amorphous SiO_x (x = 1.75) in a supercell of composition Si40O70, reaction Si-O + HBr → Si-Br + H-O of one molecule with one Si-O bond, at one 1.63 Å bond picked as typical, with the attacked Si bonded to 3 O and 1 Si, and the leaving O to 2 Si at an angle of 147° to the bond | r²SCAN on r²SCAN+rVV10 geometries (remark: not checked against measurements; the glass is a bond-switching model) | energy of the molecule beside the bond before it reacts (relative to the free gas and the empty glass) 1.15 eV
TeO2 (amorphous), reaction Te-O + NH3 → Te-NH2 + H-O of one molecule with one Te-O bond, at one 2.03 Å bond picked as typical, with the attacked Te bonded to 4 O, and the leaving O to 2 Te at an angle of 123° to the bond | r²SCAN+rVV10 (remark: not checked against measurements; a learned potential made the glass; other bonds change too) | energy of the molecule beside the bond before it reacts (relative to the free gas and the empty glass) -0.20 eV
amorphous SnO2, reaction Sn-O + NH3 → Sn-NH2 + H-O of one molecule with one Sn-O bond, at one 2.04 Å bond picked for a low product, with the attacked Sn bonded to 6 O, and the leaving O to 2 Sn at an angle of 141° to the bond | rev-vdW-DF2 on r²SCAN+rVV10 geometries (remark: not checked against measurements; a learned potential made the glass; other bonds change too; the search is unsure in glasses with a metal) | energy of the molecule beside the bond before it reacts (relative to the free gas and the empty glass) 0.54 eV
phosphosilicate glass with one P to eight Si (modelled as Si32P4O74), reaction P-O + CH3OH → P-OCH3 + H-O of one molecule with one P-O bond, at one 1.59 Å bond picked for a low product, with the attacked P bonded to 4 O, and the leaving O to 2 P at an angle of 132° to the bond | rev-vdW-DF2 on r²SCAN+rVV10 geometries (remark: not checked against measurements; the glass is a bond-switching model) | energy of the molecule beside the bond before it reacts (relative to the free gas and the empty glass) 0.06 eV
amorphous SiO2 with one OH group per six Si atoms (Si36O75H6 model), reaction Si-OH + H2S → Si-SH + H2O of one molecule with one Si-OH bond, at one 1.62 Å bond picked for a low product, with the attacked Si bonded to 4 O, and the leaving O to 1 H and 1 Si at an angle of 118° to the bond | PBE0-D3(BJ) on r²SCAN+rVV10 geometries (remark: not checked against measurements; the glass is a bond-switching model) | energy of the molecule beside the bond before it reacts (relative to the free gas and the empty glass) -0.67 eV
amorphous SrTiO3, reaction Sr-O + NH3 → Sr-NH2 + H-O of one molecule with one Sr-O bond, at one 2.79 Å bond picked as typical, with the attacked Sr bonded to 8 O, and the leaving O to 3 Ti and 2 Sr at angles of 75°, 83°, 88° and 161° to the bond | r²SCAN+rVV10 (remark: not checked against measurements; a learned potential made the glass; other bonds change too; the search is unsure in glasses with a metal) | energy of the molecule beside the bond before it reacts (relative to the free gas and the empty glass) 1.08 eV
HfSiO4 (amorphous), reaction Si-O + NH3 → Si-NH2 + H-O of one molecule with one Si-O bond, at one 1.62 Å bond picked as typical, with the attacked Si bonded to 4 O, and the leaving O to 2 Si at an angle of 133° to the bond | PBE0-D3(BJ) on r²SCAN+rVV10 geometries (remark: not checked against measurements; a learned potential made the glass; other bonds change too; the search is unsure in glasses with a metal) | energy of the molecule beside the bond before it reacts (relative to the free gas and the empty glass) -0.63 eV
InGaZnO4 (amorphous), reaction Ga-O + H2O → Ga-OH + H-O of one molecule with one Ga-O bond, at one 1.84 Å bond picked as typical, with the attacked Ga bonded to 4 O, and the leaving O to 2 Ga and 1 Zn at angles of 118° and 122° to the bond | PBE0-D3(BJ) on r²SCAN+rVV10 geometries (remark: not checked against measurements; a learned potential made the glass; other bonds change too; the search is unsure in glasses with a metal; includes a lasting rearrangement of the glass) | energy of the molecule beside the bond before it reacts (relative to the free gas and the empty glass) 1.37 eV
porous organosilicate glass (SiCOH) with two methyl groups to three Si (modelled as Si27C18O45H54), reaction Si-CH3 + CH3OH → Si-OCH3 + CH4 of one molecule with one Si-CH3 bond, at one 1.84 Å bond picked as typical, with the attacked Si bonded to 3 O and 1 C, and the leaving C to 3 H and 1 Si at angles of 111°, 111° and 111° to the bond | rev-vdW-DF2 on r²SCAN+rVV10 geometries (remark: not checked against measurements; the glass is a bond-switching model) | energy of the molecule beside the bond before it reacts (relative to the free gas and the empty glass) -0.45 eV
methylated silica glass (SiCOH) with three Si atoms per methyl group (simulation cell Si30C10O55H30), reaction Si-CH3 + CH3OH → Si-OCH3 + CH4 of one molecule with one Si-CH3 bond, at one 1.83 Å bond picked for a low transition state, with the attacked Si bonded to 3 O and 1 C, and the leaving C to 3 H and 1 Si at angles of 108°, 112° and 113° to the bond | rev-vdW-DF2 on r²SCAN+rVV10 geometries (remark: not checked against measurements; the glass is a bond-switching model) | energy of the molecule beside the bond before it reacts (relative to the free gas and the empty glass) -0.47 eV
GeS2 (amorphous), reaction Ge-S + HCl → Ge-Cl + H-S of one molecule with one Ge-S bond, at one 2.34 Å bond picked for a low transition state, with the attacked Ge bonded to 2 S, and the leaving S to 2 Ge at an angle of 83° to the bond | r²SCAN+rVV10 (remark: not checked against measurements; a learned potential made the glass) | energy of the molecule beside the bond before it reacts (relative to the free gas and the empty glass) -0.08 eV
hydrogenated amorphous silicon carbonitride (a-SiCN:H, 21 at.% H, Si46N32C26H28 cell), reaction Si-H + HCl → Si-Cl + H2 of one molecule with one Si-H bond, at one 1.49 Å bond picked for a low transition state and for a low product, with the attacked Si bonded to 1 H, 2 N and 1 C, and the leaving H to 1 Si | rev-vdW-DF2 on r²SCAN+rVV10 geometries (remark: not checked against measurements; the glass is a bond-switching model; this glass's gap and easiest reactions may be those of defects) | energy of the molecule beside the bond before it reacts (relative to the free gas and the empty glass) -0.18 eV